Formula	Space group	Case	Functional	Result
Ta₂AlC	P6₃/mmc	Ni_C center	r2SCAN	magnetic moment of Ni 0 μB; relaxation volume 12.2 Å³; shortest Ni-Ta distance 2.31 Å
TiSi₂ (titanium disilicide)	Cmcm	Niᵢ diffusion, axes a < c < b	r2SCAN	magnetic moment of Ni (at the transition state) 0 μB; relaxation volume (at the transition state) 17.9 Å³; shortest Ni-Si distance (at the transition state) 2.11 Å; shortest Ni-Ti distance (at the transition state) 2.48 Å